Computed values

gas-phase reaction CH3I → CH3 + I / PBE0-D3(BJ) / interatomic distance from carbon to the iodine atom of the leaving ligand in the reactant: 2.129 Å / total WMBO to the leaving ligand: 1.02 / relaxed force constant (1/compliance constant) of the scissile bond: 225 N/m / atoms-in-molecules (AIM) charge on the leaving ligand in the reactant: 0.01 e / non-ZPE-corrected dissociation energy to fragments in their unrelaxed geometries: 297 kJ mol⁻¹